We ran hybrid DFT (HSE06) on Tl2LaBr5 (Pnma) (carriers: holes) and found that its least vertical distance from the holes' band to the next, near its edge, in HSE06 is 0.34 eV.

When the calcium tin iodide Ca3SnI2 (P-3m1, no. 164) is calculated with r2SCAN+rVV10, the formation energy is -1.07 eV/atom.

When the (0001) surface of Sb2TeS2 (R-3m, no. 166) is calculated with r2SCAN+rVV10, the ionization energy is 6.04 eV.

We ran r2SCAN with spin-orbit coupling on the strontium iridium indium arsenide Sr2IrIn2As3 (P-6m2, no. 187) and found that its mean spin splitting at the Fermi level in r2SCAN is 133 meV.

We ran hybrid DFT (HSE06) on the lanthanum hafnium oxide La2HfO5 (Pnma, no. 62) (temperature: 300) and found that its lattice thermal conductivity along c at 300 K by the Boltzmann equation in HSE06 is 3.75 W/(m K).

We ran DFT (r2SCAN) on Rb2Ga2O(AsO4)2 (P-1, no. 2) and found that its formation energy is -1.81 eV/atom.

When ErWB4 (Pbam) is calculated with Boltzmann equation in r2SCAN (remark: without scattering by electrons; metallic, and in good metals electrons carry most of the heat; the lattice part leaves out scattering by electrons, so may be too high), the ratio of the best direction's lattice thermal conductivity to the worst's at 300 K by the Boltzmann equation in r2SCAN is 1.62, the lattice thermal conductivity in its worst direction at 300 K by the Boltzmann equation in r2SCAN is 27.82 W/(m K) and the mean lattice thermal conductivity in r2SCAN at 300 K is 36.7 W/(m K).

We ran r2SCAN+rVV10 on the barium zinc titanium nitride Ba2Zn2TiN4 (P42/mcm, no. 132) and found that its formation energy is -0.83 eV/atom.